- Li2B2O4(OH)4 (P21/c): r2SCAN+rVV10 shear modulus 25.1 GPa, Young's modulus 63.0 GPa, Poisson ratio 0.26, density 2.09 g/cm³, hydrostatic bulk modulus 40.3 GPa, universal anisotropy index 3.3; vs measured: density 1.97 g/cm³ (measured density)
- Cl3 Re1 (R-3m, rhombohedral): r2SCAN + spin-orbit coupling valence spin splitting 0.00 meV, valence spin splitting coefficient α 0.00 eV Å, conduction spin splitting 0.00 meV, conduction spin splitting coefficient α 0.00 eV Å
- Sc6CuAl5 (Cmmm): DFT (r2SCAN) absorption of a small sphere in water (400 to 700 nm) 15 μm²/μm³, absorption of a small sphere in water (700 to 1350 nm) 3.5 μm²/μm³
- C₁₅H₁₂N₄S (P-1, triclinic): r2SCAN+rVV10 shifted to the HSE06 gap refractive index at long wavelengths 1.83, electronic permittivity 3.33, refractive index at 589 nm 1.89, birefringence at long wavelengths 0.450, birefringence at 589 nm 0.540, Abbe number 16
- B1 Li2 Na1 O3 (P2₁/c, monoclinic): DFT (r2SCAN) elastic constant (C46) -12.3 GPa
- Nb2 Ti2 Zr1 (P2/c, monoclinic): DFT (r2SCAN) plasma frequency 2.57 eV, rms Fermi velocity 1.93 ×10⁵ m/s, resistivity times mean free path 15.6 ×10⁻¹⁶ Ω m², lowest plasma frequency 2.16 eV, highest plasma frequency 2.82 eV, resistivity times mean free path along best axis 13.3 ×10⁻¹⁶ Ω m²
- Co7 Cu2 Y3 (R-3m, rhombohedral): DFT (r2SCAN) plasma frequency 3.41 eV, rms Fermi velocity 3.82 ×10⁵ m/s, resistivity times mean free path 18.0 ×10⁻¹⁶ Ω m², lowest plasma frequency 3.35 eV, highest plasma frequency 3.53 eV, resistivity times mean free path along best axis 17.0 ×10⁻¹⁶ Ω m²
- L12 Ni₃Ge: DFT (r2SCAN) unscreened plasma energy of free electrons 1.94 eV, lowest plasmon 18.88 eV, plasmonic quality −ε1/ε2 at 633 nm 0.62, sunlight absorbed by an opaque piece 33 %, daylight through a 10 nm film 19 %, mean interband ε2 from 800 to 2500 nm 59
- Ca2 Cl9 Cs3 Cu1 (C2/m, monoclinic): hybrid DFT (HSE06) computed band gap 2.56 eV
- Na2NiMnO4 (P2/m): hybrid DFT (HSE06) computed band gap 1.80 eV
- Cu1 Ti1 Zn6 (P4/mmm, tetragonal): DFT (r2SCAN) absorption of a small sphere in water (400 to 700 nm) 13 μm²/μm³, absorption of a small sphere in water (700 to 1350 nm) 4.3 μm²/μm³
- As1 Ge1 Pd3 (Pmc2₁, orthorhombic): DFT (r2SCAN) plasma frequency 3.99 eV, rms Fermi velocity 5.47 ×10⁵ m/s, resistivity times mean free path 18.0 ×10⁻¹⁶ Ω m², lowest plasma frequency 3.00 eV, highest plasma frequency 4.60 eV, resistivity times mean free path along best axis 14.4 ×10⁻¹⁶ Ω m²